Calculated properties

Within HISS, a (1 1 0) slab of MgSc<sub>2</sub>Zn (space group #123) (4.7 Å thick layer) is found to have a work function φ of 3.54 eV.
A (1 0 1) slab of Y<sub>3</sub>Ag<sub>2</sub>In (space group #123) (13.7 Å thick layer) was studied in DFT-HSE06, where its work function φ equals 3.38 eV.
A (0 1 0) slab of InPd<sub>4</sub>Sb<sub>3</sub> (space group #44) (11.2 Å thick layer) was studied in DFT-PBEsol, where its work function φ equals 4.76 eV.
Within DFT-r2SCAN, a film, in (010) orientation, of Ta<sub>2</sub>NbAsP<sub>2</sub> (film thickness ca. 15 Å, Miller–Bravais indices {10-10} in the hexagonal parent, W substitution at the outermost Ta positions) is found to have a work function φ of 4.56 eV.
Within DFT-r2SCAN, the (11-20) surface of La2Ag2SiSn (space group P3m1) (9.3 Å film) is found to have a work function φ of 3.41 eV.
A (1 0 0) slab of CaAu<sub>4</sub>Cd<sub>2</sub> (space group #139) (7.1 Å thick layer) was studied in v2-sregTM, where its work function φ equals 4.32 eV.
Within DFT (LDA), Br substituting for S in a sheet of Mo2SSe2Te (25% Br) (remark: doubtful) is found to have a work function φ of 3.92 eV.
Within DFT-r2SCAN, a (1 1 0) slab of MgAg<sub>2</sub>In (space group #225) (9.4 Å thick layer) is found to have a work function φ of 4.24 eV.
Within DFT-PBEsol, a film, in (110) orientation, of Sr<sub>3</sub>Pd<sub>2</sub>Ge<sub>4</sub> (thickness ≈ 8 Å, indices referred to the ordered cell, Cu substituted for the outermost Pd) is found to have a work function φ of 3.42 eV.
The (111) surface of RhO2 (space group Pa-3) (8.3 Å film) was studied in DFT-r2SCAN, where its work function φ equals 6.65 eV.
Within r2SCAN+rVV10, a (1 1 0) slab of WMo<sub>2</sub>Co<sub>2</sub> (space group #107) (10.9 Å thick layer) is found to have a work function φ of 5.08 eV.
Within DFT-HSE06, a (0 1 0) slab of LaCoC (space group #14) (9.3 Å thick layer) is found to have a work function φ of 2.54 eV.
A (0 1 0) slab of Cu<sub>2</sub>SiTe<sub>3</sub> (space group #9) (6.2 Å thick layer) was studied in mBEEF, where its work function φ equals 5.42 eV.
A (0 0 1) slab of PdAg<sub>2</sub> (space group #139) (17.8 Å thick layer) was studied in DFT (LDA), where its work function φ equals 4.87 eV.
Within HISS+SOC, a film, in (110) orientation, of Sr<sub>2</sub>CaMg<sub>3</sub> (thickness ≈ 9 Å, indices referred to the ordered cell, Y substituted for the outermost Ca) is found to have a work function φ of 3.12 eV.
Within DFT-PBEsol, the (110) surface of ScZrRuGa (space group P4mm) (4.6 Å film) is found to have a work function φ of 3.87 eV.
Within optB88-vdW, a (10-10) slab of Ca<sub>3</sub>ZnAl<sub>3</sub>Ge<sub>2</sub> (space group #189) (12.1 Å thick layer) is found to have a work function φ of 2.89 eV.
Within r2SCAN+D3(BJ), a nanosheet of Zr<sub>3</sub>TaS<sub>8</sub> (space group #166) (1 layer thick) is found to have a work function φ of 5.31 eV.
A (1 0 0) slab of LuPd<sub>2</sub>Si (space group #62) (3.6 Å thick layer) was studied in DFT-PBEsol, where its work function φ equals 4.18 eV.
Within BEEF-vdW, a (0 0 1) slab of SrAgCrTe<sub>3</sub> (space group #11) (9.4 Å thick layer) (remark: doubtful) is found to have a work function φ of 5.26 eV.
Within DFT-HSE06, a (1 1 0) slab of ScAgZn<sub>2</sub> (space group #225) (9.0 Å thick layer) is found to have a work function φ of 3.89 eV.
The (101) surface of Ti4Rh5Al (space group P4/mmm) (11.5 Å film) was studied in DFT-r2SCAN, where its work function φ equals 3.75 eV.
Within BLYP, a (10-10) slab of ZrPo (space group #194) (16.3 Å thick layer) is found to have a work function φ of 3.15 eV.
Within r2SCAN+rVV10, a (1 1 0) slab of Ni<sub>2</sub>AgAl<sub>3</sub> (space group #123) (8.1 Å thick layer) is found to have a work function φ of 4.74 eV.